Q: What does HSE06 ΔSCF on r2SCAN+rVV10 geometries give for an O atom (in C12H10Co2O6; bonded to C; one of 5 alike) of reacted dicobalt hexacarbonyl tert-butylacetylene (rearranged) on hydroxylated m-ZrO2(-111) at a bridging OH coverage of 4.5 nm⁻² (areal coverage of 0.75 per square nanometer) (remark: its lab check passed, but had no case like this; other products may be lower; less sure, as electrons probably drifted into a level that the hole pulls down)?
A: The core-level O 1s binding energy (from the vacuum level of the adsorbate-free surface, calibrated to one measured line) is 538.81 eV and the core-level O 1s binding-energy shift (relative to the substrate's own line) is 4.17 eV.

Q: What does HSE06 ΔSCF on r2SCAN+rVV10 geometries give for a surface O atom (bonded to 3 Hf, and to Mo of the adsorbate; 1.3 Å below the adsorbate-free surface's top heavy atom) beside intact adsorbed MoO2Cl2 on hydroxylated monoclinic HfO2(-111), with 2.3 terminal OH, 2.3 bridging OH and 2.3 H2O per nm² (coverage 0.76 per nm²) (remark: its lab check passed, but had no case like this; a bond of the surface opens)?
A: The core-level O 1s binding energy (from the vacuum level of the adsorbate-free surface, calibrated to one measured line) is 535.61 eV and the core-level O 1s binding-energy shift (relative to the substrate's own line) is 0.89 eV.

Q: What does PBEsol ΔSCF on r2SCAN+rVV10 geometries give for a surface O atom (bonded to 2 Si, and to Mg of the adsorbate; 0.5 Å below the adsorbate-free surface's top heavy atom) beside intact adsorbed MgCp2 on SiO2 (amorphous, dried, strained and exposed Si, free OH: 1.4/nm²) (areal coverage of 0.69 per square nanometer) (remark: its lab check passed, but had no case like this; one small patch, and a learned potential made the glass; the surface is metastable, as it has a lower form; partly dissociated, with a bond stretched by over 18%; at best metastable, as a reacted form is lower)?
A: The core-level O 1s binding energy (from the vacuum level of the adsorbate-free surface, calibrated to one measured line) is 537.34 eV and the core-level O 1s binding-energy shift (relative to the substrate's own line) is -0.84 eV.

Q: What does HSE06 ΔSCF on r2SCAN+rVV10 geometries give for an O atom (bonded to C, and to Si of the surface; accepting an H bond from O) of intact adsorbed butanal on a-Si2N2O carrying 1.7 NH2, 3.4 OH and 3.4 NH groups per square nanometre (areal coverage of 0.85 per square nanometer) (remark: its lab check passed, but had no case like this; one small patch, and a learned potential made the glass; the surface is metastable, as it has a lower form)?
A: The core-level O 1s binding energy (from the vacuum level of the adsorbate-free surface, calibrated to one measured line) is 536.93 eV and the core-level O 1s binding-energy shift (relative to the substrate's own line) is 0.61 eV.

Task: estimate the r2SCAN ΔSCF on r2SCAN+rVV10 geometries result for a surface O atom (bonded to 2 Ga, and to Si of the adsorbate; level with the adsorbate-free surface's top heavy atom; one of 2 alike) beside reacted SiH2Cl2 (split into SiH2 (on O) and 2 × Cl (on Ga)) on bare β-Ga2O3(010) (coverage 0.73 per nm²) (remark: its lab check passed, but had no case like this; the surface is metastable, as it has a lower form; other products may be lower).
Answer: core-level O 1s binding energy (from the vacuum level of the adsorbate-free surface, calibrated to one measured line) 537.85 eV, core-level O 1s binding-energy shift (relative to the substrate's own line) 1.50 eV, initial-state part of the O 1s shift (relative to the substrate's own line) 1.21 eV and final-state (screening) part of the O 1s shift (relative to the substrate's own line) 0.29 eV

Q: What does r2SCAN ΔSCF on r2SCAN+rVV10 geometries give for a surface O atom (bonded to 5 La; 3.3 Å below the adsorbate-free surface's top heavy atom) beside reacted Cl2 (split into 2 × Cl (on La)) on hydroxylated hexagonal La2O3(0001) with a surface OH concentration of 10.0 × 10¹⁴ cm⁻² (areal coverage of 0.83 per square nanometer) (remark: its lab check passed, but had no case like this; one of several forms of this termination; the surface is metastable, as it has a lower form; other products may be lower; a little less sure, as it converged slowly)?
A: The core-level O 1s binding energy (from the vacuum level of the adsorbate-free surface, calibrated to one measured line) is 531.77 eV.

Task: estimate the HSE06 ΔSCF on r2SCAN+rVV10 geometries result for an O atom (in C7H12NOZr; bonded to H and Zr) of the adsorbed product of the step O-Zr(C5H5)(NMe2)2* + H2O → O-Zr(C5H5)(NMe2)(OH)* + HNMe2 (earlier: ZrCp(NMe2)3 binds at O-H and loses NMe2 as HNMe2) on InGaZnO4 (amorphous, 6.9 surface OH per nm²) (areal coverage of 0.86 per square nanometer) (remark: its lab check passed, but had no case like this; one small patch, and a learned potential made the glass; the surface is metastable, as it has a lower form; the product may have lower forms).
Answer: core-level O 1s binding energy (from the vacuum level of the adsorbate-free surface, calibrated to one measured line) 535.69 eV and core-level O 1s binding-energy shift (relative to the substrate's own line) 1.15 eV

Task: estimate the PBEsol ΔSCF on r2SCAN+rVV10 geometries result for an O atom (in C5H7O2; bonded to C, and to 3 W of the surface) of the adsorbed product of the step Cu(acac)2 → Cu(acac)* + acac* on pristine tungsten (110) substrate (areal coverage of 0.88 per square nanometer) (remark: its lab check passed, but had no case like this; the product may have lower forms).
Answer: core-level O 1s binding energy (from the Fermi level, calibrated to one measured line) 532.37 eV

Q: What does HSE06 ΔSCF on r2SCAN+rVV10 geometries give for an O atom (in C2H3O2; bonded to C, and to 2 Y of the surface) of reacted acetic acid (split into C2H3O2 (on Y) and H (on O)) on hydroxylated bixbyite Y2O3(111), with 3.1 bridging OH per nm² (coverage 0.52 per nm²) (remark: its lab check passed, but had no case like this; other products may be lower)?
A: The core-level O 1s binding energy (from the vacuum level of the adsorbate-free surface, calibrated to one measured line) is 535.83 eV and the core-level O 1s binding-energy shift (relative to the substrate's own line) is 3.02 eV.

Q: What does r2SCAN ΔSCF on r2SCAN+rVV10 geometries give for a surface O atom (bonded to 2 Al, and to Al of the adsorbate; 0.1 Å below the adsorbate-free surface's top heavy atom; one of 2 alike) beside the adsorbed product of the step O-H* + O-AlMe2* → (O)2AlMe* + CH4 (earlier: AlMe3 monomer binds at O-H and loses Me as CH4) on surface-hydroxylated (0001) α-Al2O3 (areal density of bridging OH = 15.3 nm⁻²) (areal coverage of 0.73 per square nanometer) (remark: its lab check passed, but had no case like this; the product may have lower forms)?
A: The core-level O 1s binding energy (from the vacuum level of the adsorbate-free surface, calibrated to one measured line) is 534.07 eV, the core-level O 1s binding-energy shift (relative to the substrate's own line) is -0.17 eV, the initial-state part of the O 1s shift (relative to the substrate's own line) is -0.62 eV and the final-state (screening) part of the O 1s shift (relative to the substrate's own line) is 0.45 eV.

Q: What does PBEsol ΔSCF on r2SCAN+rVV10 geometries give for an O atom (bonded to C and Si, and to Ge of the surface) of intact adsorbed SiMe3(OMe) on Ge(100)-p(2×2) (clean, buckled dimers) (areal coverage of 0.78 per square nanometer) (remark: its lab check passed, but had no case like this)?
A: The core-level O 1s binding energy (from the vacuum level of the adsorbate-free surface, calibrated to one measured line) is 537.90 eV.

Task: estimate the r2SCAN ΔSCF result for an O atom (bonded to 4 Hf at 2.09 to 2.21 Å; 2.6 Å from the defect's centre; 4.0 Å into the monoclinic HfO2(010) from the electrode's outer plane) at interstitial O (1.5 Å outside the electrode's outer plane) in a stack of monoclinic HfO2(010) between molybdenum(110) electrodes (remark: atoms' shifts narrowly missed their lab check; one small model of the interface; the oxide's binding energies are probably too high).
Answer: core-level O 1s binding energy (from the Fermi level, calibrated to one measured line) 531.62 eV